Within DD-PBE0 on HSE06 geometries, an O self-interstitial in α-aluminium oxide (#167) (charge +1, spin 1/2, about C1 symmetry, nucleus: Al with 6 O at 1.81 to 1.98 Å, 2.44 Å from the atom with the most spin) is found to have a ²⁷Al CQ of 3.21 MHz and a net spin within the atom's Voronoi cell of 0.002 electrons.